First-principles data

[GGA-PBEsol] RuLaBa2O6 (R-3), neutral O vacancy (V_O), 30 atoms per supercell, pure elements as reference (remark: not the ground state): defect formation energy = 3.82 eV
[r²SCAN] PdTeI2, two-dimensional (2D) nanosheet: electron affinity = 5.45 eV